Within r²SCAN, Co on the Al sublattice at the Σ5 (310)[001] symmetric tilt GB of Cu3Au-type Al3Sc (substituting on the most open Al site, one solute atom per 1.06 nm²) (remark: not checked against measurements) is found to have a segregation energy from a substitutional site in bulk Al3Sc (negative if bound) of -0.10 eV.